Simulation summary

Q: What does G₀W₀@r²SCAN give for Sb₂I₂F₁₁ [C2, No. 5]?
A: The G0W0/r2SCAN relative band narrowing at EF is -8 %, the occupied bandwidth from G₀W₀ on top of r²SCAN is 7.35 eV and the G_0W_0(r²SCAN) QP spectral weight Z at the Fermi energy is 0.542.

Task: estimate the G₀W₀@r²SCAN result for Tl3Ca4O9 [C2/m].
Answer: G0W0/r2SCAN relative band narrowing at EF -9 %, occupied bandwidth from G₀W₀ on top of r²SCAN 4.08 eV and G_0W_0(r²SCAN) QP spectral weight Z at the Fermi energy 0.519

Q: What does G₀W₀@r²SCAN give for kappa-phase Hf₉Mo₄B?
A: The G0W0/r2SCAN relative band narrowing at EF is 1 %, the occupied bandwidth from G₀W₀ on top of r²SCAN is 6.01 eV and the G_0W_0(r²SCAN) QP spectral weight Z at the Fermi energy is 0.716.

Q: What does G₀W₀@r²SCAN give for Tl₅Hg₂Te₅ [C2/m, No. 12]?
A: The G0W0/r2SCAN relative band narrowing at EF is -6 %, the occupied bandwidth from G₀W₀ on top of r²SCAN is 6.72 eV and the G_0W_0(r²SCAN) QP spectral weight Z at the Fermi energy is 0.70.

Task: estimate the G₀W₀@r²SCAN result for KPb₄S₅ [C2/m, No. 12].
Answer: G0W0/r2SCAN relative band narrowing at EF -1 %, occupied bandwidth from G₀W₀ on top of r²SCAN 4.56 eV and G_0W_0(r²SCAN) QP spectral weight Z at the Fermi energy 0.665

Q: What does G₀W₀@r²SCAN give for Ta₃Te₄ [P6₃/m, No. 176]?
A: The G0W0/r2SCAN relative band narrowing at EF is -2 %, the occupied bandwidth from G₀W₀ on top of r²SCAN is 7.25 eV and the G_0W_0(r²SCAN) QP spectral weight Z at the Fermi energy is 0.691.

Q: What does G₀W₀@r²SCAN give for PbTa3S6 [P63/mcm]?
A: The G0W0/r2SCAN relative band narrowing at EF is -4 %, the occupied bandwidth from G₀W₀ on top of r²SCAN is 7.06 eV and the G_0W_0(r²SCAN) QP spectral weight Z at the Fermi energy is 0.66.

Task: estimate the G₀W₀@r²SCAN result for Ba₂N [R3̄m, No. 166].
Answer: G0W0/r2SCAN relative band narrowing at EF -1 %, occupied bandwidth from G₀W₀ on top of r²SCAN 3.11 eV and G_0W_0(r²SCAN) QP spectral weight Z at the Fermi energy 0.616

Q: What does G₀W₀@r²SCAN give for Hf₃N [P6₃22, No. 182]?
A: The G0W0/r2SCAN relative band narrowing at EF is 1 %, the occupied bandwidth from G₀W₀ on top of r²SCAN is 6.83 eV and the G_0W_0(r²SCAN) QP spectral weight Z at the Fermi energy is 0.693.

Task: estimate the G₀W₀@r²SCAN result for Cs₂HgAsI₆ [Fm3̄m, No. 225].
Answer: G0W0/r2SCAN relative band narrowing at EF -8 %, occupied bandwidth from G₀W₀ on top of r²SCAN 6.00 eV and G_0W_0(r²SCAN) QP spectral weight Z at the Fermi energy 0.694

Q: What does G₀W₀@r²SCAN give for LiHf₃Se₆ [P3̄1m, No. 162]?
A: The G0W0/r2SCAN relative band narrowing at EF is -3 %, the occupied bandwidth from G₀W₀ on top of r²SCAN is 0.43 eV and the G_0W_0(r²SCAN) QP spectral weight Z at the Fermi energy is 0.646.

Q: What does G₀W₀@r²SCAN give for Ba₅SbI₄ [I4/m, No. 87]?
A: The G0W0/r2SCAN relative band narrowing at EF is 1 %, the occupied bandwidth from G₀W₀ on top of r²SCAN is 1.04 eV and the G_0W_0(r²SCAN) QP spectral weight Z at the Fermi energy is 0.682.

Q: What does G₀W₀@r²SCAN give for TlMo₆O₁₇ [P3̄m1, No. 164]?
A: The G0W0/r2SCAN relative band narrowing at EF is -13 %, the occupied bandwidth from G₀W₀ on top of r²SCAN is 0.95 eV and the G_0W_0(r²SCAN) QP spectral weight Z at the Fermi energy is 0.641.

Q: What does G₀W₀@r²SCAN give for LiHfS2 [R3m]?
A: The G0W0/r2SCAN relative band narrowing at EF is 1 %, the occupied bandwidth from G₀W₀ on top of r²SCAN is 1.11 eV and the G_0W_0(r²SCAN) QP spectral weight Z at the Fermi energy is 0.67.

Q: What does G₀W₀@r²SCAN give for ZrSiSe [P4/nmm, No. 129]?
A: The G0W0/r2SCAN relative band narrowing at EF is -3 %, the occupied bandwidth from G₀W₀ on top of r²SCAN is 11.71 eV and the G_0W_0(r²SCAN) QP spectral weight Z at the Fermi energy is 0.725.

Q: What does G₀W₀@r²SCAN give for BaTi₄Se₈ [R3̄m, No. 166]?
A: The G0W0/r2SCAN relative band narrowing at EF is -4 %, the occupied bandwidth from G₀W₀ on top of r²SCAN is 6.23 eV and the G_0W_0(r²SCAN) QP spectral weight Z at the Fermi energy is 0.564.

Q: What does G₀W₀@r²SCAN give for BaAlGe [P6̄m2, No. 187]?
A: The G0W0/r2SCAN relative band narrowing at EF is 1 %, the occupied bandwidth from G₀W₀ on top of r²SCAN is 0.75 eV and the G_0W_0(r²SCAN) QP spectral weight Z at the Fermi energy is 0.684.

Q: What does G₀W₀@r²SCAN give for NaPb₄S₅ [I4/m, No. 87]?
A: The G0W0/r2SCAN relative band narrowing at EF is -2 %, the occupied bandwidth from G₀W₀ on top of r²SCAN is 4.85 eV and the G_0W_0(r²SCAN) QP spectral weight Z at the Fermi energy is 0.676.

Q: What does G₀W₀@r²SCAN give for hexagonal BaTiS₃ [P6₃/mmc, No. 194]?
A: The G0W0/r2SCAN relative band narrowing at EF is -30 %, the occupied bandwidth from G₀W₀ on top of r²SCAN is 5.35 eV and the G_0W_0(r²SCAN) QP spectral weight Z at the Fermi energy is 0.668.

Q: What does G₀W₀@r²SCAN give for C15 HfW₂?
A: The G0W0/r2SCAN relative band narrowing at EF is 2 %, the occupied bandwidth from G₀W₀ on top of r²SCAN is 8.25 eV and the G_0W_0(r²SCAN) QP spectral weight Z at the Fermi energy is 0.735.

Task: estimate the G₀W₀@r²SCAN result for InSn₂S₄ [R3̄m, No. 166].
Answer: G0W0/r2SCAN relative band narrowing at EF -1 %, occupied bandwidth from G₀W₀ on top of r²SCAN 7.92 eV and G_0W_0(r²SCAN) QP spectral weight Z at the Fermi energy 0.684

Q: What does G₀W₀@r²SCAN give for ZrSi2-type HfSi₂?
A: The G0W0/r2SCAN relative band narrowing at EF is 1 %, the occupied bandwidth from G₀W₀ on top of r²SCAN is 13.18 eV and the G_0W_0(r²SCAN) QP spectral weight Z at the Fermi energy is 0.742.

Task: estimate the G₀W₀@r²SCAN result for Ba₂TaNb₄O₉ [P4/mmm, No. 123].
Answer: G0W0/r2SCAN relative band narrowing at EF -2 %, occupied bandwidth from G₀W₀ on top of r²SCAN 9.13 eV and G_0W_0(r²SCAN) QP spectral weight Z at the Fermi energy 0.655

Q: What does G₀W₀@r²SCAN give for TlHfTe₂ [R3̄m, No. 166]?
A: The G0W0/r2SCAN relative band narrowing at EF is -3 %, the occupied bandwidth from G₀W₀ on top of r²SCAN is 8.47 eV and the G_0W_0(r²SCAN) QP spectral weight Z at the Fermi energy is 0.692.